Computed values

Ca2Rh4AuSb3 [P-4m2] by DFT (r2SCAN) => n(Sb 5p) per atom summed over filled states 3.5, Sb 5p-band center vs. E_F (occupied states) -3.95 eV
La7Pt2Zn [P4/mbm, #127] by DFT (r2SCAN) => n(Zn 3d) per atom summed over filled states 9.9, Zn 3d-band center vs. E_F (occupied states) -7.10 eV
C10H12Br8MnN6 [P-1, #2] by r2SCAN+rVV10 => n(H 1s) per atom summed over filled states 0.5, barycentre of the filled part of the H 1s band referenced to the valence band edge E_v -8.06 eV, n(Br 4p) per atom summed over filled states 5.3, barycentre of the filled part of the Br 4p band referenced to the valence band edge E_v -2.45 eV
AgWSbO6 [P-31c, #163] by DFT (r2SCAN) => n(Sb 5p) per atom summed over filled states 1.0, barycentre of the filled part of the Sb 5p band referenced to the valence band edge E_v -6.09 eV, n(O 2p) per atom summed over filled states 4.9, barycentre of the filled part of the O 2p band referenced to the valence band edge E_v -3.90 eV
ScAu2Ge [Cmcm, #63] by DFT (r2SCAN) => n(Ge 4p) per atom summed over filled states 3.4, Ge 4p-band center vs. E_F (occupied states) -3.77 eV
LaAl3O6 [C2/c, #15] by DFT (r2SCAN) => n(O 2p) per atom summed over filled states 5.1, barycentre of the filled part of the O 2p band referenced to the valence band edge E_v -2.06 eV
Cr2IrB2 [Immm] by DFT (r2SCAN) => n(Cr 3d) per atom summed over filled states 4.9, Cr 3d-band center vs. E_F (occupied states) -2.44 eV, n(Ir 5d) per atom summed over filled states 7.8, Ir 5d-band center vs. E_F (occupied states) -4.12 eV, n(B 2p) per atom summed over filled states 2.7, B 2p-band center vs. E_F (occupied states) -4.78 eV
La4SnAs2Te [P2/m] by r2SCAN+rVV10 => n(La 5d) per atom summed over filled states 2.0, n(La 4f) per atom summed over filled states 0.1, La 4f-band center vs. E_F (occupied states) -1.60 eV, n(Sn 5s) per atom summed over filled states 1.4, Sn 5s-band center vs. E_F (occupied states) -6.47 eV, n(Sn 5p) per atom summed over filled states 3.0
C16H16Np [P21/c, #14] by r2SCAN+rVV10 => n(Np 6d) per atom summed over filled states 1.9, n(Np 5f) per atom summed over filled states 4.0, barycentre of the filled part of the Np 5f band referenced to the valence band edge E_v -0.31 eV, n(C 2p) per atom summed over filled states 3.2, barycentre of the filled part of the C 2p band referenced to the valence band edge E_v -5.76 eV, n(H 1s) per atom summed over filled states 0.7
LaY2Ga [P4/mmm] by DFT (r2SCAN) => n(Ga 4s) per atom summed over filled states 1.2, Ga 4s-band center vs. E_F (occupied states) -6.33 eV, n(Ga 4p) per atom summed over filled states 2.3, Ga 4p-band center vs. E_F (occupied states) -1.85 eV
Zr6MnAg [I4/mmm] by DFT (r2SCAN) => n(Zr 4d) per atom summed over filled states 3.2, Zr 4d-band center vs. E_F (occupied states) -1.42 eV, n(Mn 3d) per atom summed over filled states 5.6, Mn 3d-band center vs. E_F (occupied states) -2.60 eV, n(Ag 4d) per atom summed over filled states 9.7, Ag 4d-band center vs. E_F (occupied states) -5.57 eV
LaMg2Cu [Cmcm, #63] by DFT (r2SCAN) => n(La 5d) per atom summed over filled states 2.9, La 5d-band center vs. E_F (occupied states) -1.67 eV, n(La 4f) per atom summed over filled states 0.1, La 4f-band center vs. E_F (occupied states) -1.28 eV, n(Cu 3d) per atom summed over filled states 9.8, Cu 3d-band center vs. E_F (occupied states) -3.29 eV
Ca5Bi3O12 [P-62m, #189] by DFT (r2SCAN) => n(Bi 6s) per atom summed over filled states 1.1, Bi 6s-band center vs. E_F (occupied states) -10.59 eV, n(Bi 6p) per atom summed over filled states 1.2, Bi 6p-band center vs. E_F (occupied states) -5.84 eV, n(O 2p) per atom summed over filled states 5.1, O 2p-band center vs. E_F (occupied states) -3.91 eV
Zr2PtGe2 [P4/mbm, #127] by DFT (r2SCAN) => n(Zr 4d) per atom summed over filled states 3.1, Zr 4d-band center vs. E_F (occupied states) -2.70 eV, n(Pt 5d) per atom summed over filled states 8.9, Pt 5d-band center vs. E_F (occupied states) -4.16 eV, n(Ge 4s) per atom summed over filled states 1.3, Ge 4s-band center vs. E_F (occupied states) -10.04 eV
Na2Y3AgSe6 [C2/m, #12] by r2SCAN+rVV10 => n(Ag 4d) per atom summed over filled states 9.9, barycentre of the filled part of the Ag 4d band referenced to the valence band edge E_v -2.72 eV, n(Y 4d) per atom summed over filled states 1.8, n(Se 4p) per atom summed over filled states 4.9, barycentre of the filled part of the Se 4p band referenced to the valence band edge E_v -1.98 eV
Y5AlSi2 [I4/mcm, #140] by DFT (r2SCAN) => n(Y 4d) per atom summed over filled states 2.0, Y 4d-band center vs. E_F (occupied states) -1.77 eV, n(Al 3p) per atom summed over filled states 2.7, Al 3p-band center vs. E_F (occupied states) -1.45 eV, n(Si 3p) per atom summed over filled states 3.1, Si 3p-band center vs. E_F (occupied states) -2.43 eV
C7H5N5 [P21/m, #11] by r2SCAN+rVV10 => n(C 2p) per atom summed over filled states 2.6, barycentre of the filled part of the C 2p band referenced to the valence band edge E_v -4.98 eV, n(H 1s) per atom summed over filled states 0.7, barycentre of the filled part of the H 1s band referenced to the valence band edge E_v -5.23 eV, n(N 2p) per atom summed over filled states 3.5, barycentre of the filled part of the N 2p band referenced to the valence band edge E_v -3.63 eV
Na4PaPu3S8 [R-3m, #166] by DFT (r2SCAN) => n(S 3p) per atom summed over filled states 4.7, S 3p-band center vs. E_F (occupied states) -3.90 eV
TcC5O5Br [Pnma] by r2SCAN+rVV10 => n(Br 4p) per atom summed over filled states 5.5, barycentre of the filled part of the Br 4p band referenced to the valence band edge E_v -1.03 eV
Tl4NpS4 [C2/m] by r2SCAN+rVV10 => n(Tl 6s) per atom summed over filled states 1.8, barycentre of the filled part of the Tl 6s band referenced to the valence band edge E_v -4.54 eV, n(Tl 6p) per atom summed over filled states 1.0, n(Np 6d) per atom summed over filled states 2.3, n(Np 5f) per atom summed over filled states 3.9, barycentre of the filled part of the Np 5f band referenced to the valence band edge E_v -1.03 eV
CaLa2O4 [Fd-3m] by DFT (r2SCAN) => n(La 5d) per atom summed over filled states 1.2, barycentre of the filled part of the La 5d band referenced to the valence band edge E_v -1.45 eV, n(La 4f) per atom summed over filled states 0.2, barycentre of the filled part of the La 4f band referenced to the valence band edge E_v -0.65 eV, n(O 2p) per atom summed over filled states 4.9, barycentre of the filled part of the O 2p band referenced to the valence band edge E_v -0.97 eV
LiRhCd2 [Fm-3m, #225] by DFT (r2SCAN) => n(Rh 4d) per atom summed over filled states 8.9, Rh 4d-band center vs. E_F (occupied states) -1.78 eV, n(Cd 4d) per atom summed over filled states 10, Cd 4d-band center vs. E_F (occupied states) -8.91 eV
jacutingaite (HgPt2Se3) by DFT (r2SCAN) => n(Hg 5d) per atom summed over filled states 10, Hg 5d-band center vs. E_F (occupied states) -6.91 eV, n(Pt 5d) per atom summed over filled states 8.7, Pt 5d-band center vs. E_F (occupied states) -3.49 eV, n(Se 4p) per atom summed over filled states 4.4, Se 4p-band center vs. E_F (occupied states) -3.76 eV
BaSmCuO2(BO3) [P4bm] by r2SCAN+U => n(Ba 5p) per atom summed over filled states 5.9, barycentre of the filled part of the Ba 5p band referenced to the valence band edge E_v -11.37 eV, n(Sm 5d) per atom summed over filled states 1.2, barycentre of the filled part of the Sm 5d band referenced to the valence band edge E_v -3.39 eV, n(Cu 3d) per atom summed over filled states 9.2, barycentre of the filled part of the Cu 3d band referenced to the valence band edge E_v -3.61 eV